Calculated properties

Formula  Case  Method  Remark  Result
the gas-phase dissociative electron attachment e⁻ + SnMe2(OH)2 → SnMe2(OH) + OH⁻  -  CCSD(T)//ωB97X-D3(BJ)  not checked against measurements  thermodynamic threshold energy at 0 K 2.37 eV
ruthenium interstitial in amorphous La2Si2O7  q = +4 e, Fermi level in mid-gap, arithmetic mean over the global-minimum sites of the cells  r²SCAN  not checked against measurements; a learned potential made the glass  solution energy with bulk ruthenium as the reference state 4.93 eV; insertion energy relative to an isolated Ru atom -1.34 eV
pristine Mo(110)  surface Mo atom (bonded to H and 10 Mo; level with the adsorbate-free surface's top heavy atom; one of 4 alike) beside reacted H2Se (split into Se (on Mo) and 2 × H (on Mo)), areal coverage of 0.89 per square nanometer  r²SCAN+rVV10  other products may be lower  d_Mo-H 1.92 angstrom; shortest Mo–Mo bond length 2.65 angstrom; longest Mo-Mo bond distance 3.14 angstrom
InGaZnO4 in the amorphous phase  O atom (bonded to 2 In, 1 Ga and 1 Zn; 3.89 Å from the defect) at interstitial H (charge -1; as a hydroxyl; nearest metals Ga at 2.5 Å, Zn at 2.7 Å, In at 3.0 Å, In at 3.2 Å and Zn at 3.6 Å)  r²SCAN  such values missed their lab check; a learned potential made the glass; metals trap two of the electrons, and in HSE06 such forms are almost never as stable as charge +1; includes a lasting rearrangement of the glass  electric quadrupole coupling constant C_Q of the O-17 nucleus -3.15 MHz; EFG asymmetry parameter η 0.54
amorphous In-Ga-Zn oxide (In:Ga:Zn = 5:1:3)  In atom (bonded to 6 O at 2.11 to 2.26 Å), defect-free, quenched sample 1  r²SCAN  such values missed their lab check, which had only other elements; a learned potential made the glass  indium-115 quadrupolar coupling C_Q 65 MHz; EFG asymmetry parameter η 0.17
one Au atom on a free-standing pristine MoTe2 monolayer with the trigonal prismatic 1H structure  -  r²SCAN+rVV10  this method missed its lab check  Eb at the lowest-energy site, relative to the free atom (positive = bound) 1.39 eV; saddle-point energy for passing through, measured from the free-atom limit 0.56 eV; energy at the most stable site relative to bulk Au 2.42 eV; formation energy of the pass-through transition state, referenced to bulk Au 4.37 eV
amorphous In-Ga-Zn oxide (In:Ga:Zn = 4:1:1)  O atom (bonded to 4 In; 3.90 Å from the defect) at interstitial H (charge +1; as a hydroxyl; nearest metals In at 2.7 Å, In at 2.8 Å, In at 2.9 Å, In at 3.0 Å and In at 3.1 Å)  r²SCAN  not checked against measurements; a learned potential made the glass; includes a lasting rearrangement of the glass; without the cell's charged background, about 0.2 eV higher per unit of positive charge; with the core hole its sign may differ  O 1s BE shift (initial state only) vs. mean O BE of the defect-free film 0.20 eV; initial-state O 1s core-level binding energy shift relative to the same atom in the defect-free structure 0.38 eV
non-crystalline SiOCN with 11 atom % H (represented by Si40O40N18C10H14)  one CO molecule, most stable site in a single supercell, center 3.05 Å from the nearest unperturbed host atom, shortest guest–host distance d(C–H) = 2.34 Å, static  r²SCAN+rVV10  the glass is a bond-switching model; for the intact gas, which may also react with the glass  QTAIM charge of the molecule 0.00 e; bond length r of the molecule 1.134 angstrom; largest shift in position of a host atom 0.42 angstrom; strain energy of the glass network 0.01 eV
CN-covered Al-terminated Al3Ta(110)  periodic surface cell of 1.4 square nanometres  optB88-vdW//rev-vdW-DF2  not checked against measurements; the surface itself rearranges; lies above a mixture of thinner and denser layers in rev-vdW-DF2  ΔEf per adsorbate at θ = 2.9 nm⁻² (ref. CH4(g), NH3(g), H2(g)) 1.97 eV
Ir(111) with adsorbed Ir(CH2CHCH2)2(CH2CHCH)  -  rev-vdW-DF2  this method missed its lab check  formation energy with Ir(s), CH4(g) and H2(g) as reference states 7.14 eV
O interstitial in amorphous In-Ga-O (In:Ga = 2:1)  at a site where it rests at charge 0 as a peroxide ion, with O bonded to Ga at 1.98 Å, In at 2.30 Å, In at 2.32 Å, and O bonded to Ga at 2.13 Å, In at 2.13 Å  HSE  a learned potential made the glass; not checked against measurements, and a related check on crystals missed; the RPA puts such levels lower in energy; one site in one model  (0/2-) level's depth below the conduction band minimum 0.88 eV
Zr–O bond cleavage in Zr(OH)3-OZr(OH)3 (ZrO2 cluster model) by HF2⁻ and NH4⁺ in aqueous solution  3 additional explicit water molecules, 1 M preassociated etchant, incoming ligand binds to the metal first  LC-ωPBE-D3(BJ)/SMD//B3LYP-D4  this method missed its lab check; rough, as its top isn't a saddle; the metal has fewer neighbors than in many solids, so may react far more easily than its film; the metal may hold too few waters; ωB97M-V's barriers on metals are below measured ones; forms with a further bridge, which can be much lower, were left out  ΔG‡ at 25 °C (maximum rise in G from the reactants or any prior minimum) 52.5 kJ/mol; per-bond log10 TST rate (rate in s⁻¹) for 1 M preassociated etchant at T = 25 °C 3.6
thermal ALD of RuSi on Ru/Si-terminated CsCl-type RuSi(110) from Ru(dmbd)(CO)3, then SiH3CH3  doses: 10 Pa for 2 s then 100 Pa for 10 s, with 5 s purges, dmbd: 2,3-dimethylbutadiene  a mean-field microkinetic model on r²SCAN+rVV10//rev-vdW-DF2 (worse than guessing on published processes)  this model missed its lab check; growth from the precursor alone may be false; the model has no sink for the precursor's carbon, so any that stays limits growth; no growth of RuSi, with solid C favoured; that may be false, as this functional puts deposition too far uphill; not yet steady  net Ru GPC at 200 °C 0.00 atoms/nm²; net Si GPC at 200 °C 0.00 atoms/nm²; net Ru GPC at 300 °C 0.012 atoms/nm²; net Si GPC at 300 °C 0.018 atoms/nm²
bare TiN(100) surface  inhibitor layer of pentanenitrile (bound by BuCN → C5H8N* + ½ H2), 1.78 nm² periodic slab model  r²SCAN+rVV10  this method missed its lab check on layers' densities and losses  incremental reaction energy per molecule from 0 to 0.6 molecules per nm² -1.24 eV; incremental reaction energy per molecule from 0.6 to 1.1 molecules per nm² -1.28 eV; incremental reaction energy per molecule from 1.1 to 1.7 molecules per nm² -1.27 eV; incremental reaction energy per molecule from 1.7 to 2.2 molecules per nm² -1.39 eV; incremental reaction energy per molecule from 2.2 to 2.8 molecules per nm² -1.18 eV; incremental reaction energy per molecule from 2.8 to 3.4 molecules per nm² -0.45 eV
gaseous CFCl2  name: dichlorofluoromethyl radical  ωB97M-V//ωB97X-D3(BJ)  -  contribution of carbon 2p atomic orbitals to the molecular orbital that loses an electron on vertical ionization 42 %; contribution of chlorine 3p atomic orbitals to the molecular orbital that loses an electron on vertical ionization 34 %; contribution of fluorine 2p atomic orbitals to the molecular orbital that loses an electron on vertical ionization 9 %; contribution of carbon 2s atomic orbitals to the molecular orbital that loses an electron on vertical ionization 9 %; weight of the vertical-ionisation hole orbital outside the span of the occupied free-atom shells 5 %; root-mean-square (RMS) radius of the orbital from which the electron is removed in vertical ionization 1.6 angstrom
electron-impact ion-pair formation from gas-phase CH2FCN giving CHFCN⁺ and H⁻  parent molecule: fluoroacetonitrile  CCSD(T)//ωB97X-D3(BJ)  not checked against measurements  thermodynamic threshold energy at 0 K 13.05 eV